formula; symmetry; case; theory; remark; result
reaction 3 AlH(CH3)2(g) + CoCl2(g) → CoAl(s) + 2 AlH(CH3)Cl(g) + 1/2 H2(g) + 4 CH3(g); -; -; RPBE//rev-vdW-DF2; this method missed its lab check, putting depositions too far uphill; "electronic reaction energy ΔE_r 2.01 eV; Gibbs free energy change at 200 °C for gaseous reactants and products each at 1 bar 0.45 eV; Gibbs free energy change at 300 °C for gaseous reactants and products each at 1 bar 0.19 eV; Gibbs free energy change at 400 °C for gaseous reactants and products each at 1 bar -0.08 eV"
clean TiSi2(001) with the C54 structure; -; reaction Mo(cht)(CO)3 → Mo(cht)(CO)2* + CO* (Mo(cht)(CO)3 = tricarbonyl(cycloheptatriene)molybdenum), supercell area of 1.57 nm²; optB88-vdW//r2SCAN+rVV10; "r2SCAN+rVV10 missed its lab check on barriers; a lower, reacted state exists; a structure isn't fully relaxed; includes a rearrangement of the surface; its electronic state is in doubt; other bonds change too; the adsorbed molecule has a nearly broken bond; the slab has a lower form"; activation barrier from the adsorbed state 0.28 eV
Si(110) with an adlayer of Cl; -; band of the antisymmetric Si-Cl stretch of Cl bonded to Si (2 modes per cell) at the reacting site after the step SiCl2(g) + Cl* → SiCl3* (at a surface Si atom), simulation cell of 1.3 nm²; DFT-PBEsol; the product may have lower forms; intensity-weighted average harmonic wavenumber 563 cm^-1
Si(nPr)(OMe)3 adsorbed on bare Mo(110); -; coverage 0.65 per nm², intact; r2SCAN+rVV10; "this method missed its lab check; at best metastable, as a reacted form is lower in r2SCAN+rVV10"; energy of adsorption, negative when adsorption is favorable -1.94 eV
amorphous phase of In-Ga-Zn-O with 2:2:1 cation stoichiometry; -; O atom (bonded to 2 In and 1 Ga at 1.83 to 2.13 Å), pristine structure from quench run 4; r2SCAN with semicore states; "such values missed their lab check; a learned potential made the glass"; electric quadrupole coupling constant C_Q of the O-17 nucleus 5.85 MHz
La2NiGa10; I4/mmm; r²SCAN geometry; DFT-r2SCAN; -; Fermi velocity averaged over the Fermi surface 6.90 ×10⁵ m/s
polar Pca2₁ phase of HfO2 with 12.5 cat.% Gd and compensating vacancies on 3.12% of O sites; -; zero pressure, single Hf28Gd4O62 SQS realization, uniform (no nucleation or domain walls) switching through the tetragonal phase; DFT-PBEsol; "the same calculation in r2SCAN+rVV10 missed its lab check; real films switch at far lower fields"; "homogeneous-switching coercive field from the path's steepest slope, forward 9.0 MV/cm; intrinsic E_c from the steepest slope of the path (backward) 2.0 MV/cm"
coherently strained Mo on Ru(0001); -; -; r2SCAN+rVV10; -; "smaller principal misfit strain relative to its own bcc (110) plane (tensile positive) -14.2 %; maximum in-plane principal strain of the pseudomorphic layer relative to its own bcc (110) (positive if stretched) 5.1 %; epitaxial strain relative to fcc (111) at the same volume per atom (positive = tensile) -3.7 %"